DFT results

Y2NbPt3Ge4 (space group P-4m2)
functional: r2SCAN
formation energy from the elements: -0.85 eV/atom

Ir2Si (space group #225)
functional: r2SCAN
formation energy from the elements: -0.54 eV/atom

Ag8Al2Sn (space group #12)
functional: r2SCAN
formation energy from the elements: -0.01 eV/atom

BaPtSr3 (space group #36)
functional: r2SCAN+rVV10
formation energy from the elements: -0.43 eV/atom

Ag3Ca3Zn2 (space group #63)
functional: r2SCAN
formation energy from the elements: -0.30 eV/atom

Pt3RuSc4 (space group #123)
functional: r2SCAN
formation energy from the elements: -1.16 eV/atom

RhPd12Au3 (space group P4/mmm)
functional: r2SCAN
formation energy from the elements: -0.03 eV/atom

Li2Ni3F8 (space group C2/m)
functional: r2SCAN+U
formation energy from the elements: -2.54 eV/atom

AcCsSe3Sn (space group #11)
functional: r2SCAN+rVV10
formation energy from the elements: -1.52 eV/atom

CsGaPt (space group #67)
functional: r2SCAN+rVV10
formation energy from the elements: -0.43 eV/atom

Al2CuY (space group #166)
functional: r2SCAN
formation energy from the elements: -0.50 eV/atom

Mg4Rh5Ta (space group #123)
functional: r2SCAN
formation energy from the elements: -0.56 eV/atom